Computed values

r²SCAN predicts that H interstitial in an amorphous In-Zn mixed oxide (In:Zn = 1:5 by moles of metal) (mean over O sites bonded to 2 In + 2 Zn) (remark: a learned potential made the glass; not checked against measurements) has an energy relative to the average O site (charge +1) of 0.08 eV.
r²SCAN gives interstitial H in amorphous InGaZnO4 (cooled at 3 K/ps) (mean over O sites bonded to 1 In + 3 Zn) (remark: a learned potential made the glass; not checked against measurements) an energy relative to the average O site (charge +1) of -0.23 eV.
r²SCAN predicts that H interstitial in amorphous In-Ga-Zn-O (In:Ga:Zn = 1:4:1) (mean over O sites bonded to 1 Ga + 2 Zn) (remark: a learned potential made the glass; not checked against measurements) has an energy relative to the average O site (charge +1) of -0.35 eV.
r²SCAN gives V_O defect in amorphous Ga-Zn oxide, Ga/Zn = 2/1 (mean over O sites bonded to 1 Ga + 3 Zn) (remark: a learned potential made the glass; not checked against measurements) an energy relative to the average O site (charge +2) of -0.22 eV.